DFT results

Task: estimate the r2SCAN result for VMoNi6 [Pmm2, No. 25].
Answer: average Bader volume of V 9.2 Å^3, average Bader volume of Mo 12.7 Å^3 and average Bader volume of Ni 11.3 Å^3

Q: What does r2SCAN give for EuNi2Sb2 [I4/mmm, No. 139]?
A: The average Bader volume of Eu is 20.4 Å^3, the average Bader volume of Ni is 15.2 Å^3 and the average Bader volume of Sb is 25.9 Å^3.

Task: estimate the r2SCAN result for CaMgIn [P4/nmm, No. 129].
Answer: average Bader volume of Ca 17.0 Å^3, average Bader volume of Mg 10.1 Å^3 and average Bader volume of In 56.7 Å^3

Q: What does r2SCAN give for Mn2As3 [C2/m, No. 12]?
A: The average Bader volume of Mn is 11.4 Å^3 and the average Bader volume of As is 23.1 Å^3.

Q: What does r2SCAN give for AcRhSbO6 [P-31c, No. 163]?
A: The average Bader volume of Rh is 11.0 Å^3, the average Bader volume of Ac is 22.7 Å^3, the average Bader volume of Sb is 9.1 Å^3 and the average Bader volume of O is 14.5 Å^3.

Task: estimate the r2SCAN result for Ba2ScO3Br [P4/nmm, No. 129].
Answer: average Bader volume of Ba 24.0 Å^3, average Bader volume of Sc 9.0 Å^3, average Bader volume of O 15.3 Å^3 and average Bader volume of Br 35.0 Å^3

Q: What does r2SCAN+rVV10 give for Tl2CaPaTe4 [P2/m, No. 10]?
A: The average Bader volume of Tl is 32.3 Å^3, the average Bader volume of Ca is 14.8 Å^3, the average Bader volume of Pa is 23.6 Å^3 and the average Bader volume of Te is 44.3 Å^3.

Q: What does r2SCAN give for NpFeRh2 [P4/mmm, No. 123]?
A: The average Bader volume of Np is 17.3 Å^3, the average Bader volume of Fe is 12.2 Å^3 and the average Bader volume of Rh is 17.4 Å^3.

Q: What does r2SCAN+U+rVV10 give for C6H20CuMnO16 [P-1, No. 2]?
A: The average Bader volume of Cu is 9.3 Å^3, the average Bader volume of Mn is 10.2 Å^3, the average Bader volume of H is 2.5 Å^3, the average Bader volume of C is 6.1 Å^3 and the average Bader volume of O is 16.0 Å^3.

Task: estimate the r2SCAN+U result for NiGa2TeO6 [C2/c, No. 15].
Answer: average Bader volume of Ni 9.2 Å^3, average Bader volume of Ga 8.6 Å^3, average Bader volume of Te 14.7 Å^3 and average Bader volume of O 12.9 Å^3

Q: What does r2SCAN+rVV10 give for Cu3WTe4 [P-43m, No. 215]?
A: The average Bader volume of Cu is 15.1 Å^3, the average Bader volume of W is 18.4 Å^3 and the average Bader volume of Te is 33.5 Å^3.

Task: estimate the r2SCAN+rVV10 result for CsRb2Ag3Sb2 [R-3m].
Answer: average Bader volume of Cs 40.5 Å^3, average Bader volume of Rb 28.4 Å^3, average Bader volume of Ag 28.2 Å^3 and average Bader volume of Sb 43.6 Å^3

Task: estimate the r2SCAN result for NdCr2B6 [Immm].
Answer: average Bader volume of Nd 16.4 Å^3, average Bader volume of Cr 8.7 Å^3 and average Bader volume of B 8.6 Å^3

Q: What does r2SCAN give for ZrRh4Al3 [R-3m, No. 166]?
A: The average Bader volume of Zr is 11.8 Å^3, the average Bader volume of Rh is 21.3 Å^3 and the average Bader volume of Al is 6.1 Å^3.

Task: estimate the r2SCAN+rVV10 result for Sr4GeI4 [C2/m, No. 12].
Answer: average Bader volume of Sr 21.5 Å^3, average Bader volume of Ge 51.6 Å^3 and average Bader volume of I 55.0 Å^3

Task: estimate the r2SCAN result for CaAl2F8 [C2/c, No. 15].
Answer: average Bader volume of Ca 11.7 Å^3, average Bader volume of Al 3.1 Å^3 and average Bader volume of F 14.5 Å^3

Q: What does r2SCAN+rVV10 give for Fr2Ag2HfSe4 [C222, No. 21]?
A: The average Bader volume of Fr is 41.2 Å^3, the average Bader volume of Ag is 23.3 Å^3, the average Bader volume of Hf is 14.9 Å^3 and the average Bader volume of Se is 35.8 Å^3.

Task: estimate the r2SCAN+U+rVV10 result for C2H6MnO6S [Fddd, No. 70].
Answer: average Bader volume of Mn 10.2 Å^3, average Bader volume of H 4.4 Å^3, average Bader volume of C 7.2 Å^3, average Bader volume of O 14.9 Å^3 and average Bader volume of S 3.4 Å^3

Task: estimate the r2SCAN+rVV10 result for PbSn2Br6 [R-3m, No. 166].
Answer: average Bader volume of Pb 25.0 Å^3, average Bader volume of Sn 23.9 Å^3 and average Bader volume of Br 38.8 Å^3

Task: estimate the r2SCAN+rVV10 result for Cs3PaNp2S6 [C2/m].
Answer: average Bader volume of Cs 35.8 Å^3, average Bader volume of Pa 21.2 Å^3, average Bader volume of Np 21.9 Å^3 and average Bader volume of S 30.9 Å^3

Q: What does r2SCAN give for HfMnSi2 [Pbam, No. 55]?
A: The average Bader volume of Hf is 13.3 Å^3, the average Bader volume of Mn is 11.6 Å^3 and the average Bader volume of Si is 16.3 Å^3.

Q: What does r2SCAN give for Sc8PdAg2 [C2/m, No. 12]?
A: The average Bader volume of Sc is 15.1 Å^3, the average Bader volume of Pd is 41.5 Å^3 and the average Bader volume of Ag is 39.0 Å^3.

Q: What does r2SCAN+U give for SrFeBP2O8(OH)2 [C2/c]?
A: The average Bader volume of Sr is 16.4 Å^3, the average Bader volume of Fe is 7.5 Å^3, the average Bader volume of H is 1.5 Å^3, the average Bader volume of B is 1.1 Å^3, the average Bader volume of P is 2.8 Å^3 and the average Bader volume of O is 14.7 Å^3.

Task: estimate the r2SCAN result for Y2AcS4 [Cmcm, No. 63].
Answer: average Bader volume of Y 14.9 Å^3, average Bader volume of Ac 24.6 Å^3 and average Bader volume of S 29.8 Å^3

Task: estimate the r2SCAN result for Pd6PtAu [C2/m, No. 12].
Answer: average Bader volume of Pd 14.7 Å^3, average Bader volume of Pt 16.9 Å^3 and average Bader volume of Au 17.2 Å^3

Q: What does r2SCAN give for aluminum orthophosphate [P-1, No. 2]?
A: The average Bader volume of Al is 3.5 Å^3, the average Bader volume of P is 2.7 Å^3 and the average Bader volume of O is 18.6 Å^3.

Task: estimate the r2SCAN result for Pt5AgP [P4/mmm, No. 123].
Answer: average Bader volume of Pt 16.9 Å^3, average Bader volume of Ag 13.7 Å^3 and average Bader volume of P 10.5 Å^3

Q: What does r2SCAN give for Sc2Pd9Bi [P4/mmm]?
A: The average Bader volume of Sc is 9.9 Å^3, the average Bader volume of Pd is 17.3 Å^3 and the average Bader volume of Bi is 18.3 Å^3.

Q: What does r2SCAN+U give for CuV2Te2O10 [P-1, No. 2]?
A: The average Bader volume of Cu is 9.1 Å^3, the average Bader volume of V is 6.5 Å^3, the average Bader volume of Te is 15.9 Å^3 and the average Bader volume of O is 12.5 Å^3.

Task: estimate the r2SCAN result for Hf2MoPd [P4/mmm, No. 123].
Answer: average Bader volume of Hf 14.6 Å^3, average Bader volume of Mo 21.1 Å^3 and average Bader volume of Pd 22.0 Å^3

Task: estimate the r2SCAN result for VIrPd2 [Amm2, No. 38].
Answer: average Bader volume of V 9.3 Å^3, average Bader volume of Ir 17.3 Å^3 and average Bader volume of Pd 15.0 Å^3

Q: What does r2SCAN give for Nb6V2W [P-1]?
A: The average Bader volume of Nb is 17.3 Å^3, the average Bader volume of V is 14.2 Å^3 and the average Bader volume of W is 20.1 Å^3.